[r²SCAN] HfNbWC2 [R3m]: formation energy = -0.60 eV/atom
[LAK] ordered PbCdS1.5Se0.5 [R-3m] (remark: doubtful: it includes the strain energy of another functional's geometry): formation energy = -0.73 eV/atom
[HSE] Sr2BiO2 [I4/mmm]: formation energy = -1.51 eV/atom
[DFT-LDA] CsK2Tl3I6 [Cm]: formation energy = -1.32 eV/atom
[PET-MAD-S 1.6 (machine-learned potential)] YAg3Ge [P4mm]: formation energy = -0.27 eV/atom
[DFT-LDA] KTiF2BrCl [I4/mmm] (remark: doubtful: it includes the strain energy of another functional's geometry): formation energy = -2.78 eV/atom
[GGA-PBEsol] indium niobate [F-43m]: formation energy = -2.08 eV/atom
[GGA-PBEsol] Ba2Ni2Pt [P-3m1]: formation energy = -0.29 eV/atom
[r²SCAN] NiSn2 [Fm-3m]: formation energy = -0.13 eV/atom
[GGA-PBEsol] ScPt2Al3 [P6/mmm]: formation energy = -0.91 eV/atom
[r²SCAN] ordered Cs0.2Na0.8H [C2/m]: formation energy = -0.23 eV/atom
[AM05] ordered MgSiP1.5Sb0.5 [C2] (remark: doubtful: it includes the strain energy of another functional's geometry): formation energy = -0.28 eV/atom
[N12] ordered Ta0.5Nb0.5PO5 [Amm2] (remark: doubtful: it includes the strain energy of another functional's geometry): formation energy = -2.33 eV/atom
[GGA-PBEsol] SrZnGa4 [P6/mmm]: formation energy = -0.27 eV/atom
[SG4] V4WC4 [I4/m]: formation energy = -0.50 eV/atom
[GGA-PBEsol] PbMgSSe [C2/m]: formation energy = -0.91 eV/atom